We ran RPBE//rev-vdW-DF2 on CH<sub>4</sub>_ad → CH<sub>3</sub>_ad + H_ad on the (010) facet of ScSi terminated by both Sc and Si (axis lengths c < a < b) (remark: not checked against measurements) and found that its ΔE of reaction with adsorbates at infinite separation is 0.13 eV. We ran r²SCAN+rVV10//rev-vdW-DF2 on the dissociation of adsorbed H<sub>2</sub>O into adsorbed OH and H on O-precovered Ir(211) (9.1 O atoms per nm²) (periodic surface cell of 1.09 square nanometres) (remark: not checked against measurements; the layer rearranges into a lower form than its reference; the layer rearranges into a higher form than its reference, and a lower one may exist; the layer has a lower arrangement that the search missed; the search may have missed a lower arrangement of the layer) and found that its ΔE of reaction with adsorbates at infinite separation is 0.65 eV.